DFT results

1. Mg3CdO4 [P4/mmm]: PBEsol formation energy -2.29 eV per atom
2. TiSi2C3 [I-4m2], +0.75% uniaxial strain along [001]: HSE06 calculated band gap 1.65 eV
3. GeO₄Ti [P4̄2₁m]: HSE06 calculated smallest direct gap 3.263 eV
4. Ga₃N₄Y [Pmm2], cell parameters taken from InGa₃N₄: PBEsol lowest optical phonon at the zone centre (negative if imaginary) 98.44 cm⁻¹, mean electronic relative permittivity 6.597, long-wavelength refractive index (mean over directions) 2.568
5. Hf₂Si [P6₃/mmc]: vdW-DF3-opt2 volume 18.2 Å³ per atom
6. InAl2 [R-3m]: r2SCAN formation energy 0.26 eV per atom
7. CdMgS₄Zn₂ [I4̄]: r2SCAN volume 21.7 Å³ per atom
8. InN₄Sc₂Y [P4̄2m]: PBEsol bulk modulus 136 GPa
9. Al₂AsIn₂Sb₃ [P4̄m2]: TM volume 29.8 Å³ per atom
10. C₅Si₂Ta₂Ti [P3m1]: r2SCAN+SOC formation energy -0.17 eV per atom
11. CMgMoNi₂ [P4/mmm]: PET-OMat-S (machine-learned potential) elastic constant C44 61.92 GPa, Poisson's ratio (Hill average) 0.294, longitudinal speed of sound in a polycrystal 6.596 km/s, transverse speed of sound in a polycrystal 3.562 km/s, elastic Debye temperature 512.1 K
12. InK₃Nb₂O₈ [P3̄m1]: HSE06 calculated band gap 5.80 eV
13. BaCaCu [P4/nmm], cell parameters taken from BaCaZn: HSEsol+SOC calculated band gap 0.00 eV
14. S₃Se₃Sn₂Zr [P3m1], (0001) in-plane biaxial strain of -0.5%: DD-r2SCANH calculated band gap 1.39 eV
15. AlGaSSe₂ [Cc]: r2SCAN formation energy -0.88 eV per atom
16. AlB₈Cd₃ [P6/mmm]: LDA formation energy 0.36 eV per atom